TbPaMoO6 (P42nm) by DFT-r2SCAN → hole effective mass m_h* in the (001) plane 12 m0, hole effective mass along [001] 10 m0
Rh2Te2BrCl (Cm) by r2SCAN+rVV10 → E above hull 3 meV per atom, cohesive energy E_c 3.86 eV per atom, crystal density 6.59 g/cm^3, formation energy per atom including spin-orbit coupling -0.611 eV per atom